rock-salt AlSb (Fm-3m) by DFT (PBEsol) -> K0 69 GPa; vs expt.: AlSb (F-43m): bulk modulus 59.2 GPa
TaTiW2 (F-43m) by SevenNet-0 (machine-learned potential) -> K0 234 GPa